{"compound": "SnGe(0001) slab", "space_group": "R-3m, No. 166", "system": "14.1 Å film, hydrogen-capped", "method": "PBEsol", "excess energy per unit surface area vs. the bulk and free H2 molecules [J m⁻²]": 0.424}
{"compound": "4H-silicon carbide(10-10) slab", "system": "10.7 Å film, hydrogen-capped", "method": "BLYP", "remark": "doubtful: it includes the strain energy of another functional's geometry", "excess energy per unit surface area vs. the bulk and free H2 molecules [J m⁻²]": -0.226}
{"compound": "R8 germanium(11-20) slab", "space_group": "R-3, No. 148", "system": "17.5 Å film, hydrogen-capped", "method": "LDA", "remark": "doubtful: it includes the strain energy of another functional's geometry", "excess energy per unit surface area vs. the bulk and free H2 molecules [J m⁻²]": 0.335}
{"compound": "zinc blende SiGe(110) slab", "system": "3.9 Å film, hydrogen-capped", "method": "PBE", "excess energy per unit surface area vs. the bulk and free H2 molecules [J m⁻²]": 0.215}
{"compound": "SnSi3(100) slab", "space_group": "P2/m, No. 10", "system": "5.7 Å film, hydrogen-capped", "method": "PBEsol", "excess energy per unit surface area vs. the bulk and free H2 molecules [J m⁻²]": 0.240}
{"compound": "gray tin (tin)", "system": "(110)-oriented surface, 11.8 Å film, hydrogen-capped", "method": "AM05", "excess energy per unit surface area vs. the bulk and free H2 molecules [J m⁻²]": 0.367}
{"compound": "GeSi2", "space_group": "C2/m", "system": "(001) surface, 3.8 Å film, hydrogen-capped", "method": "PET-OMat-S (machine-learned potential)", "excess energy per unit surface area vs. the bulk and free H2 molecules [J m⁻²]": 0.116}
{"compound": "Sn2SiGe3(100) slab", "space_group": "Imm2, No. 44", "system": "4.2 Å film, hydrogen-capped", "method": "PET-OMAD-S (machine-learned potential)", "excess energy per unit surface area vs. the bulk and free H2 molecules [J m⁻²]": 0.323}
{"compound": "Si2GeSn(11-20) slab", "space_group": "R3m, No. 160", "system": "6.1 Å film, hydrogen-capped", "method": "PBEsol", "excess energy per unit surface area vs. the bulk and free H2 molecules [J m⁻²]": 0.180}
{"compound": "Sn2GeSi", "space_group": "P3m1", "system": "(11-20) surface, 4.3 Å film, hydrogen-capped", "method": "PBEsol", "excess energy per unit surface area vs. the bulk and free H2 molecules [J m⁻²]": 0.124}
{"compound": "diamond cubic silicon(110) slab", "space_group": "Fd-3m, No. 227", "system": "11.6 Å film, hydrogen-capped", "method": "PBE", "excess energy per unit surface area vs. the bulk and free H2 molecules [J m⁻²]": 0.143}
{"compound": "SnSiGe2(11-20) slab", "space_group": "P3m1, No. 156", "system": "6.2 Å film, hydrogen-capped", "method": "r²SCAN", "remark": "doubtful: it includes the strain energy of another functional's geometry", "excess energy per unit surface area vs. the bulk and free H2 molecules [J m⁻²]": 0.283}
{"compound": "SiSn", "space_group": "R-3m", "system": "(10-11) surface, 7.1 Å film, hydrogen-capped", "method": "PBEsol", "excess energy per unit surface area vs. the bulk and free H2 molecules [J m⁻²]": 0.332}
{"compound": "SnSi2Ge3(100) slab", "space_group": "I-4m2, No. 119", "system": "6.1 Å film, hydrogen-capped", "method": "PBEsol", "excess energy per unit surface area vs. the bulk and free H2 molecules [J m⁻²]": 0.290}
{"compound": "SnGeSi(100) slab", "space_group": "Imm2, No. 44", "system": "8.3 Å film, hydrogen-capped", "method": "PBEsol", "excess energy per unit surface area vs. the bulk and free H2 molecules [J m⁻²]": 0.290}